Simulation summary

Formula, Symmetry, Theory, E_form [eV/atom], lab value
CaCe2I6, "C2/m, No. 12", r²SCAN+rVV10, -1.64, -
C4H3N3O4Zn, "Pca21, No. 29", r²SCAN+rVV10, -0.43, -
monoclinic perovskite bismuth manganite, "C2/c, No. 15", r²SCAN+U, -1.68, -
potassium gallium sulfate (KGa(SO4)2), "C2/m, No. 12", DFT-r2SCAN, -1.78, -
RuIr2, I4/mmm, DFT-r2SCAN, -0.04, -
C14H15BrClN3O3, P-1, r²SCAN+rVV10, -0.18, -
CsAgB2Br8, "P-3, No. 147", r²SCAN+rVV10, -0.81, -
Ir3Ga2Al, "P4/mmm, No. 123", DFT-r2SCAN, -0.63, -
Y5Pb3, "P63/mcm, No. 193", DFT-r2SCAN, -0.74, formation enthalpy = -535.2 kJ/mol (direct isoperibol calorimetry)
SrIn2Ge, "P21/m, No. 11", DFT-r2SCAN, -0.38, -
VFe5Pt6, Cmmm, DFT-r2SCAN, -0.42, -
Na4Pm3SmS8, R-3m, DFT-r2SCAN, -2.10, -
Li2SrCeCl8, "P2/m, No. 10", r²SCAN+rVV10, -2.33, -
InCm2SbO7, Imma, DFT-r2SCAN, -2.62, -
K2PtPaO6, Fm-3m, DFT-r2SCAN, -2.17, -
MgIn2Al, "I-4m2, No. 119", DFT-r2SCAN, 0.03, -
RhPd15Bi4, "P4/mmm, No. 123", DFT-r2SCAN, -0.16, -
Tl2ReBr6, "Fm-3m, No. 225", r²SCAN+rVV10, -0.72, -
Cs2Pt(SeO3)2, "C2/m, No. 12", DFT-r2SCAN, -1.15, -
C6H11O5N, "P1, No. 1", r²SCAN+rVV10, -0.55, -
Ag5AlCl8, "I-4m2, No. 119", r²SCAN+rVV10, -0.91, -
Y3NiIr2Al3, "P-62m, No. 189", DFT-r2SCAN, -0.84, -
Rb2BaCu2H6, "C2/m, No. 12", DFT-r2SCAN, -0.22, -
Cr2FeIrN, "Pmm2, No. 25", DFT-r2SCAN, -0.27, -
Sc6MgHf, "P4/mmm, No. 123", DFT-r2SCAN, 0.06, -
CaIrGa3, I4mm, DFT-r2SCAN, -0.56, -
Na9Sn4, P63/mmc, DFT-r2SCAN, -0.25, -
Tl2MnI2Br4, "C2/m, No. 12", r²SCAN+U+rVV10, -0.73, -
C18H16IS8, "P-1, No. 2", r²SCAN+rVV10, 0.07, -
SO2ClF, Pca21, r²SCAN+rVV10, -1.27, -
Sc3Co8Zn, "R3m, No. 160", DFT-r2SCAN, -0.22, -
Mg14NiGa, "Amm2, No. 38", DFT-r2SCAN, 0.01, -